DFT results

r2SCAN run on YPt2Zn3 in Immm finished: lightness in the CIE L*a*b* color space = 79, a* (CIELAB colour) = 6, b* value = 4, chroma (C*ab) = 7
r2SCAN run on orthorhombic Y2NiPdAl4 intermetallic in Amm2, No. 38 finished: lightness in the CIE L*a*b* color space = 78, a* (CIELAB colour) = 1, b* value = 2, chroma (C*ab) = 3
r2SCAN run on SrCu2InS4 in I-42m finished: lightness in the CIE L*a*b* color space = 55, a* (CIELAB colour) = 2, b* value = -2, chroma (C*ab) = 3
r2SCAN run on monoclinic hafnium nickel arsenide Hf2NiAs in P21/m, No. 11 finished: lightness in the CIE L*a*b* color space = 71, a* (CIELAB colour) = 3, b* value = 3, chroma (C*ab) = 4
r2SCAN run on hexagonal lanthanum copper antimonide LaCuSb in P-6m2, No. 187 finished: lightness in the CIE L*a*b* color space = 68, a* (CIELAB colour) = 8, b* value = -1, chroma (C*ab) = 8
r2SCAN run on tetragonal CaAg2Au2 intermetallic in I4/mmm, No. 139 finished: lightness in the CIE L*a*b* color space = 84, a* (CIELAB colour) = -6, b* value = 8, chroma (C*ab) = 11
r2SCAN run on tetragonal strontium magnesium silicide SrMg2Si2 in I4/mmm, No. 139 finished: lightness in the CIE L*a*b* color space = 76, a* (CIELAB colour) = -3, b* value = 3, chroma (C*ab) = 5
r2SCAN run on hexagonal EuYbSn intermetallic in P63/mmc, No. 194 finished: lightness in the CIE L*a*b* color space = 75, a* (CIELAB colour) = -3, b* value = 3, chroma (C*ab) = 4
r2SCAN run on orthorhombic LaRh2Ga5 intermetallic in Immm, No. 71 finished: lightness in the CIE L*a*b* color space = 79, a* (CIELAB colour) = -1, b* value = 8, chroma (C*ab) = 8
r2SCAN run on tetragonal Ba2AgAu4In3 intermetallic in P-4m2, No. 115 finished: lightness in the CIE L*a*b* color space = 85, a* (CIELAB colour) = -1, b* value = 4, chroma (C*ab) = 4
r2SCAN run on tetragonal U6Ni intermetallic in I4/mcm, No. 140 finished: lightness in the CIE L*a*b* color space = 86, a* (CIELAB colour) = 1, b* value = 3, chroma (C*ab) = 3
r2SCAN run on hexagonal ScCu2Ga intermetallic in P63/mmc, No. 194 finished: lightness in the CIE L*a*b* color space = 73, a* (CIELAB colour) = -7, b* value = -1, chroma (C*ab) = 7
r2SCAN run on tetragonal terbium ruthenium germanide TbRu2Ge2 in I4/mmm, No. 139 finished: lightness in the CIE L*a*b* color space = 73, a* (CIELAB colour) = 1, b* value = 4, chroma (C*ab) = 4
r2SCAN run on cubic HfCoRuGa intermetallic in F-43m, No. 216 finished: lightness in the CIE L*a*b* color space = 74, a* (CIELAB colour) = 5, b* value = -2, chroma (C*ab) = 6
r2SCAN run on cubic CaRh4In intermetallic in F-43m, No. 216 finished: lightness in the CIE L*a*b* color space = 86, a* (CIELAB colour) = 1, b* value = 2, chroma (C*ab) = 3
r2SCAN run on MgPd2As in Pnma finished: lightness in the CIE L*a*b* color space = 73, a* (CIELAB colour) = 0.00, b* value = -2, chroma (C*ab) = 2
r2SCAN run on Sc2Ti3TaN6 in C2/m finished: lightness in the CIE L*a*b* color space = 87, a* (CIELAB colour) = -7, b* value = 56, chroma (C*ab) = 56
r2SCAN+rVV10 run on Sc2HfTe4 in C2/m finished: lightness in the CIE L*a*b* color space = 63, a* (CIELAB colour) = -1, b* value = -4, chroma (C*ab) = 4
r2SCAN run on monoclinic Au8Al2Bi intermetallic in C2/m, No. 12 finished: lightness in the CIE L*a*b* color space = 88, a* (CIELAB colour) = 0.00, b* value = 1, chroma (C*ab) = 1
r2SCAN run on orthorhombic Mg5Rh6Sn intermetallic in Cmmm, No. 65 finished: lightness in the CIE L*a*b* color space = 79, a* (CIELAB colour) = 1, b* value = 3, chroma (C*ab) = 3
r2SCAN+rVV10 run on monoclinic calcium yttrium antimonide CaY5Sb6 in C2/m, No. 12 finished: lightness in the CIE L*a*b* color space = 63, a* (CIELAB colour) = 3, b* value = -2, chroma (C*ab) = 3
r2SCAN run on CrNi6In in P4/mmm finished: lightness in the CIE L*a*b* color space = 86, a* (CIELAB colour) = 1, b* value = 5, chroma (C*ab) = 5
r2SCAN run on RbCd2F6 in P-31m finished: lightness in the CIE L*a*b* color space = 62, a* (CIELAB colour) = -5, b* value = 93, chroma (C*ab) = 93
r2SCAN run on orthorhombic Sn2ZnPt2NiLa3 in Amm2, No. 38 finished: lightness in the CIE L*a*b* color space = 76, a* (CIELAB colour) = 4, b* value = 5, chroma (C*ab) = 6